Ta2S5 (space group Pmm2); DFT (PBE); density of states within about 0.4 eV of the Fermi energy: 0.324 states/eV per atom
ordered HgSe0.5Te0.5 (space group P3m1); DFT (PBEsol); heat of formation: -0.14 eV per atom
MnMg3O4 (space group C2/m); PET-OMat-S (machine-learned potential); bulk modulus K: 144 GPa
Au3PdSr2Ge4 (space group Ibam), Ibam order with 25% unlike pairs; optB88-vdW; density of states within about 0.4 eV of the Fermi energy: 0.399 states/eV per atom
Al3YLa2O9 (space group Cmmm); r2SCAN meta-GGA; unit cell dimension a: 5.307 angstrom; length of lattice vector b: 15.91 angstrom; lattice constant c: 3.749 angstrom; density: 6.208 g/cm3; avg. NN distance rNN: 2.022 angstrom
ordered Ga0.875In0.125P (space group P3m1); DFT (PBEsol); density: 4.265 g/cm3; avg. NN distance rNN: 2.367 angstrom; unit cell dimension a: 3.868 angstrom; lattice constant c: 25.57 angstrom; average distance from the In site to its 4 nearest neighbors: 2.479 angstrom
Sc3InN4 (space group Pm-3m); r2SCAN meta-GGA; lowest ω_opt(Γ) (< 0 if imaginary): 166.1 cm^-1
BaPbO3 (space group Imma), -0.5% uniaxial strain along [100]; PET-OMAD-S (machine-learned potential); lowest ω_opt(Γ) (< 0 if imaginary): 62.12 cm^-1
SrTiNi2Bi2 (space group R3m), +0.8% biaxial strain in the (0001) plane; MACE-MPA-0 (machine-learned potential); atomic volume: 23.5 Å^3/atom
Al2Ru (space group P4/mmm); PW91; atomic volume: 17.0 Å^3/atom
Sc4CdTe7 (space group P-3m1), on the lattice of GeSc4Te7; PBE0; calculated direct band gap: 2.630 eV
layered perovskite MoSr2O4 (space group I4/mmm), at 8 GPa; DFT (PBEsol); unit cell dimension a: 3.825 angstrom; lattice constant c: 12.60 angstrom; density: 6.040 g/cm3; avg. NN distance rNN: 2.084 angstrom; shortest O–neighbor distance in the first coordination shell: 1.912 angstrom; maximum distance from O to its first-shell neighbors: 2.076 angstrom; vs measured: MoSr2O4 (K2MgF4 type, I4/mmm) at ambient pressure: a = 3.92, c = 12.84 Å
Cd3Au (space group Pm-3m), +1.6% biaxial strain in the (001) plane; vdW-DF-cx; density of states within about 0.2 eV of the Fermi energy: 0.290 states/eV per atom
AlTiBi2O6 (space group Amm2), -2% uniaxial strain along [010]; DFT (PBEsol); maximum distance from O to its first-shell neighbors: 2.269 angstrom; avg. transverse strain εT: 0.546 %
Ru3MoZr2Si3 (space group Amm2), -0.75% biaxial strain in the (001) plane; DFT (PBEsol); atomic volume: 14.8 Å^3/atom
thortveitite-type In2Si2O7, +1.5% biaxial strain in the (100) plane; DFT (PBE); calculated band gap Eg: 3.06 eV